orthorhombic Ta<sub>3</sub>N<sub>5</sub> [Cmcm], K-for-Ta substitution (KTa), Wyckoff position 8f, coordinated by 6 N at 2.09 Å on average | hybrid DFT (HSE06) | distance from the K atom to its nearest neighbour, N (charge +4) 2.53 Å | displacement of the K atom from the lattice site (charge +4) 1.65 Å | distance from the K atom to its nearest neighbour, N (charge +2) 2.43 Å | displacement of the K atom from the lattice site (charge +2) 2.14 Å | distance from the K atom to its nearest neighbour, N (charge -2) 2.39 Å | displacement of the K atom from the lattice site (charge -2) 0.75 Å